HgY<sub>2</sub>O<sub>4</sub> (space group C2/m) by r2SCAN → mass density 7.08 g/cm^3, ΔE vs. competing phases -16 meV/atom, cohesive energy (E<sub>coh</sub>) 5.76 eV/atom
Ga<sub>8</sub>CoSc<sub>2</sub>(001) (space group P4/mmm), nonmagnetic calculation by r2SCAN → E<sub>surf</sub> 1.10 J m-2
ScCu<sub>2</sub>YTe<sub>4</sub> (space group P2/m) by r2SCAN+rVV10 → mass density 5.98 g/cm^3, ΔE vs. competing phases 29 meV/atom, cohesive energy (E<sub>coh</sub>) 4.33 eV/atom
Mg2Hg2TeSe3 (space group C2) by HSEsol → theoretical VBM–CBM gap 1.50 eV